Ni2 Si1 [Pnma], dissolved Mg, Δμ_i ≤ 0 and vacancy E_f ≥ 0 as the only bounds on the rich limits, no limits from other compounds | optB86b-vdW on r2SCAN geometries (remark: the same calculation in r2SCAN missed its lab check) | activation energy for Ni-vacancy-mediated diffusion at equilibrium under Ni-rich conditions, referenced to the most stable site 4.14 eV | activation energy for Ni-vacancy-mediated diffusion at equilibrium under Si-rich conditions, referenced to the most stable site 1.57 eV